Computed values

| Crystal | Symmetry | Case | Functional | Remark | Result | observed |
|---|---|---|---|---|---|---|
| TiRh3 | Pm-3m | Re substituting for Ti, 12.5% Re | GGA-PBEsol | - | density of states within about 0.4 eV of the Fermi level 0.756 states/eV per atom | - |
| CaMnGe2O7 | C2, monoclinic | chlorine atom occupying an oxygen lattice site (site 2 of 4), 1 out of 21 | HSE | - | lattice constant a 6.641 Å; lattice constant b 8.543 Å; lattice constant c 4.821 Å; mean distance from the doped site to its 2 nearest neighbours 2.331 Å; change in volume per atom 4.363 % | - |
| YZr3N4 | Cmmm | neutral N vacancy (next to 2 Y and 4 Zr), 32-atom cell, from the pure elements | PET-OMAD-S (machine-learned potential) | - | defect formation energy 3.78 eV | - |
| (010) RhSbO4 surface | P2_1/c, monoclinic | 4.6-Å-thick slab | BLYP | - | calculated band gap 0.88 eV | - |
| Cu | - | - | r²SCAN | - | lattice constant a 3.579 Å | a = 3.61 Å (cubic) |
| Cd2SnO4 | Pbam, orthorhombic | selenium atom occupying an oxygen lattice site (5-fold site), 1 out of 16 | DFT-LDA | - | calculated gap between filled and empty levels 0.000 eV | - |
| YPtSn | P31m | - | MS-B86bl | - | density of states within about 0.4 eV of the Fermi level 0.356 states/eV per atom | - |
| kermesite (Sb2OS2) | - | sheet, 2-layer-thick film | rev-vdW-DF2 | - | electron affinity 3.95 eV | - |
| RhAl6Ge2 | P31m, trigonal | neutral vacant germanium site, simulation box of 54 atoms | GGA-PBEsol | - | density of states within about 0.4 eV of the Fermi level 0.248 states/eV per atom | - |
| GeSi13 | Cm, monoclinic | phosphorus atom occupying a silicon lattice site (site 7 of 7), 1 out of 65 | GFN1-xTB (tight binding) | - | calculated widest gap near the Fermi level 0.399 eV; calculated gap between filled and empty levels 0.000 eV | - |
| Pt4Ni4Ge5Si3 | Cm, monoclinic | cobalt atom occupying a nickel lattice site (next to 3 Ge and 3 Si), 1 out of 8 | r²SCAN-L | doubtful: it includes the strain energy of another functional's geometry | substitution energy -0.01 eV | - |
| Ba3ScTi2O9 | P-3m1, trigonal | zirconium atom occupying a titanium lattice site, 1 out of 4 | r²SCAN | - | lattice constant a 5.788 Å; lattice constant c 7.099 Å; mean distance from the doped site to its 6 nearest neighbours 2.094 Å; change in volume per atom 2.647 % | - |